Simulation summary

At the rev-vdW-DF2 level, MeCpH adsorbed on Si-terminated HfSi(210) (axes b < c < a) (MeCpH: 1-methylcyclopentadiene) (remark: this method missed its lab check on binding energies) shows a harmonic-oscillator adsorption free energy at 10 Pa, 200 °C of 0.14 eV, a harmonic-oscillator adsorption free energy at 10 Pa, 300 °C of 0.43 eV and a harmonic-oscillator adsorption free energy at 10 Pa, 400 °C of 0.71 eV.

According to RPBE//rev-vdW-DF2, AlCp adsorbed on Al-terminated D023-ZrAl3(110) (remark: the same calculation in rev-vdW-DF2 missed its lab check on binding energies) has a harmonic-oscillator adsorption free energy at 10 Pa, 200 °C of 0.03 eV, a harmonic-oscillator adsorption free energy at 10 Pa, 300 °C of 0.27 eV and a harmonic-oscillator adsorption free energy at 10 Pa, 400 °C of 0.51 eV.

According to rev-vdW-DF2, BF3 on the (100) surface of rhodium (remark: this method missed its lab check on binding energies) has a harmonic-oscillator adsorption free energy at 10 Pa, 200 °C of 0.83 eV, a harmonic-oscillator adsorption free energy at 10 Pa, 300 °C of 1.03 eV and a harmonic-oscillator adsorption free energy at 10 Pa, 400 °C of 1.22 eV.

At the optB88-vdW//rev-vdW-DF2 level, Al(CH$_{3}$CH(CH$_{2}$)CH$_{3}$)2Cp(ads) on aluminum/ruthenium-terminated RuAl(110) (remark: the same calculation in rev-vdW-DF2 missed its lab check on binding energies; an adsorbate's ring lies on the surface, and has nearly left its metal) shows a harmonic-oscillator adsorption free energy at 10 Pa, 200 °C of -1.65 eV, a harmonic-oscillator adsorption free energy at 10 Pa, 300 °C of -1.29 eV and a harmonic-oscillator adsorption free energy at 10 Pa, 400 °C of -0.94 eV.

At the r2SCAN+rVV10//rev-vdW-DF2 level, MoO2I2 adsorbed on tetragonal MoSi2(110) with mixed Mo/Si termination (remark: the same calculation in rev-vdW-DF2 missed its lab check on binding energies) shows a harmonic-oscillator adsorption free energy at 10 Pa, 200 °C of -3.18 eV, a harmonic-oscillator adsorption free energy at 10 Pa, 300 °C of -2.89 eV and a harmonic-oscillator adsorption free energy at 10 Pa, 400 °C of -2.61 eV.

According to RPBE//rev-vdW-DF2, NO on the (100) surface of iridium (remark: the same calculation in rev-vdW-DF2 missed its lab check on binding energies) has a harmonic-oscillator adsorption free energy at 10 Pa, 200 °C of -0.77 eV, a harmonic-oscillator adsorption free energy at 10 Pa, 300 °C of -0.52 eV and a harmonic-oscillator adsorption free energy at 10 Pa, 400 °C of -0.28 eV.

At the optB88-vdW//rev-vdW-DF2 level, Al(N(CH3)2)3 adsorbed on Al/Cu-terminated θ-CuAl2(101) (remark: the same calculation in rev-vdW-DF2 missed its lab check on binding energies) shows a harmonic-oscillator adsorption free energy at 10 Pa, 200 °C of -1.01 eV, a harmonic-oscillator adsorption free energy at 10 Pa, 300 °C of -0.71 eV and a harmonic-oscillator adsorption free energy at 10 Pa, 400 °C of -0.42 eV.